Calculations on CaMnAs2 (I4/mmm) (pressurized to 1.5 GPa) with DFT-r2SCAN yield a DOS near EF (about ±0.2 eV) of 0.131 states/eV per atom and a max. atomic spin moment ms of 3.495 μB.

With DFT-r2SCAN, we obtain for Au3Al (I4/mmm) a DOS near EF (about ±0.2 eV) of 0.296 states/eV per atom and a mean Fermi velocity ⟨vF⟩ of 10.46 10⁵ m/s.

With BEEF-vdW, we obtain for Ag2NiSn (P4/nmm) a DOS near EF (about ±0.2 eV) of 0.495 states/eV per atom, a polycrystalline shear modulus in the Voigt-Reuss-Hill approximation of 22.45 GPa, a VRH-averaged elastic modulus E of 61.65 GPa, an elastic stiffness constant C11 of 119.5 GPa, an elastic stiffness constant C12 of 53.55 GPa and an elastic stiffness constant C13 of 75.55 GPa.

With TM, we obtain for Hf4PbC2Se (P-6m2) a DOS near EF (about ±0.2 eV) of 0.293 states/eV per atom.

With DFT (LDA), we obtain for SiC (P-4m2) (+1% biaxial strain in the (001) plane, other dimensions held) a DOS near EF (about ±0.2 eV) of 0.261 states/eV per atom, an E(ε) − E(0) of 2.496 meV per atom and an average in-plane normal stress (+ tensile, − compressive) of 3.759 GPa.

With MS0, we obtain for Pt7Al (Fm-3m) (pressurized to 6 GPa) (remark: doubtful) a DOS near EF (about ±0.2 eV) of 0.964 states/eV per atom.

Calculations on V2RhPt (P4/mmm) with DFT (LDA) yield a DOS near EF (about ±0.2 eV) of 0.972 states/eV per atom and a mean Fermi velocity ⟨vF⟩ of 3.822 10⁵ m/s.

Calculations on AuSi4Sb2 (C2/m) (ε_biax = +2% in the (001) plane, all other strains zero) with DFT-r2SCAN yield a DOS near EF (about ±0.2 eV) of 0.330 states/eV per atom, an E(ε) − E(0) of 8.888 meV per atom and an average in-plane normal stress (+ tensile, − compressive) of 3.080 GPa.

Calculations on Fe6Si (R-3m) (pressurized to 5 GPa) with DFT-r2SCAN yield a DOS near EF (about ±0.2 eV) of 0.603 states/eV per atom, a degree of spin polarisation around EF of -36.39 % and a max. atomic spin moment ms of 2.524 μB.

With OFR2, we obtain for HfZrW2Si4 (Pmmm) a DOS near EF (about ±0.2 eV) of 0.565 states/eV per atom.

Calculations on CuAg5Sn2 (Pm) with DFT-r2SCAN yield a DOS near EF (about ±0.2 eV) of 0.257 states/eV per atom.

Calculations on CsRb3Cu2Sn2 (Pm) with DFT-PBEsol yield a DOS near EF (about ±0.2 eV) of 0.708 states/eV per atom.

Calculations on YCo (Cmcm) (uniaxial [100] strain of -2%) with DFT-PBEsol yield a DOS near EF (about ±0.2 eV) of 0.909 states/eV per atom, a mean Fermi velocity ⟨vF⟩ of 1.739 10⁵ m/s, an E(ε) − E(0) of 1.384 meV per atom and a uniaxial stress (tension positive) of -1.169 GPa.

With r2SCAN+rVV10, we obtain for Y3CoAl3Si2 (P-62m) a DOS near EF (about ±0.2 eV) of 0.261 states/eV per atom.

Calculations on In3BN2P2 (P3m1) (-1.2% (0001) biaxial strain) with TPSS yield a DOS near EF (about ±0.2 eV) of 0.104 states/eV per atom.

Calculations on TiIr (P4/mmm) (+0.8% uniaxial strain along [110]) with MN15-L yield a DOS near EF (about ±0.2 eV) of 0.920 states/eV per atom and a mean Fermi velocity ⟨vF⟩ of 4.407 10⁵ m/s.